DFT results

Calculations on a Ga atom (bonded to 4 O; 3.91 Å from the defect) at an O vacancy holding one H (charge +1; as H on metal; the missing O was bonded to 2 In, 1 Ga and 1 Zn; nearest metals Ga at 1.8 Å, In at 2.2 Å, In at 2.6 Å, Zn at 3.6 Å and Zn at 3.7 Å) in amorphous InGaZnO4 of low density (5.53 g/cm³) with HSE06 on r2SCAN geometries (remark: such values missed their lab check; a learned potential made the glass; includes a lasting rearrangement of the glass) yield a nuclear quadrupole coupling constant C_Q of ⁷¹Ga of 24.2 MHz. With r2SCAN meta-GGA, we obtain for a Ga atom (bonded to 4 O; 3.51 Å from the defect) at interstitial H (charge +1; as a hydroxyl; nearest metals Ga at 2.4 Å, Ga at 2.5 Å, Ga at 2.8 Å, Ga at 3.3 Å and Ga at 3.3 Å) in amorphous Ga₂O₃ (remark: such values missed their lab check; a learned potential made the glass; includes a lasting rearrangement of the glass) a nuclear quadrupole coupling constant C_Q of ⁷¹Ga of -18.6 MHz and a η (EFG) of 0.50. With r2SCAN meta-GGA, we obtain for a Ga atom (bonded to 4 O; 3.42 Å from the defect) at interstitial H (charge -1; as H on metal; nearest metals In at 1.8 Å, In at 1.9 Å, Ga at 3.1 Å, In at 3.2 Å and In at 3.4 Å) in amorphous In-Ga oxide (In:Ga = 3:1) (remark: such values missed their lab check; a learned potential made the glass; usually not the lowest form at this charge; includes a lasting rearrangement of the glass) a nuclear quadrupole coupling constant C_Q of ⁷¹Ga of 14.2 MHz and a η (EFG) of 0.43. With LAK on r2SCAN geometries, we obtain for a Ga atom (bonded to 4 O; 3.81 Å from the defect) at an O vacancy holding one H (charge +1; as H on metal; the missing O was bonded to 2 In and 1 Ga; nearest metals In at 1.8 Å, In at 2.0 Å, Ga at 2.8 Å, In at 3.6 Å and Ga at 3.7 Å) in amorphous ternary oxide containing indium and gallium in a mole ratio of 1 to 1 (remark: such values missed their lab check; a learned potential made the glass; includes a lasting rearrangement of the glass) a nuclear quadrupole coupling constant C_Q of ⁷¹Ga of -10.8 MHz. With HSE06 on r2SCAN geometries, we obtain for a Ga atom (bonded to 4 O; 3.89 Å from the defect) at an O vacancy (charge +2; the missing O was bonded to 2 Ga and 1 Zn; nearest metals Ga at 2.3 Å, Zn at 2.7 Å, Ga at 3.2 Å, Ga at 3.4 Å and Zn at 3.5 Å) in amorphous In-Ga-Zn-O (In:Ga:Zn = 1:3:2) (remark: such values missed their lab check; a learned potential made the glass) a nuclear quadrupole coupling constant C_Q of ⁷¹Ga of -25.7 MHz. With HSE06 on r2SCAN geometries, we obtain for a Ga atom (bonded to 4 O; to 5 O without the defect; 2.45 Å from the defect) at an O vacancy holding two H (charge +2; as one H on metal and a hydroxyl; the missing O was bonded to 1 Ga and 3 Zn; nearest metals Zn at 1.8 Å, Zn at 1.9 Å, Zn at 2.1 Å, Ga at 2.4 Å and In at 3.4 Å) in amorphous In-Ga-Zn oxide (In:Ga:Zn = 1:2:1) (remark: such values missed their lab check; a learned potential made the glass) a nuclear quadrupole coupling constant C_Q of ⁷¹Ga of 14.6 MHz. With LAK on r2SCAN geometries, we obtain for a Ga atom (bonded to 4 O; 3.45 Å from the defect) at interstitial H (charge -1; as a hydroxyl; nearest metals Ga at 2.4 Å, In at 2.6 Å, In at 2.7 Å, In at 3.2 Å and In at 3.2 Å) in amorphous In-Ga-Zn-O (In:Ga:Zn = 2:2:1) (remark: such values missed their lab check; a learned potential made the glass; metals trap two of the electrons, and in HSE06 such forms are almost never as stable as charge +1; includes a lasting rearrangement of the glass) a nuclear quadrupole coupling constant C_Q of ⁷¹Ga of -18.2 MHz. Calculations on a Ga atom (bonded to 4 O; 2.96 Å from the defect) at interstitial H (charge -1; as H on metal; nearest metals Zn at 1.7 Å, Zn at 1.7 Å, Zn at 2.9 Å, Ga at 3.0 Å and Zn at 3.3 Å) in amorphous In-Ga-Zn-O (In:Ga:Zn = 1:3:6) with HSE06 on r2SCAN geometries (remark: such values missed their lab check; a learned potential made the glass; usually not the lowest form at this charge; includes a lasting rearrangement of the glass) yield a nuclear quadrupole coupling constant C_Q of ⁷¹Ga of -13.1 MHz.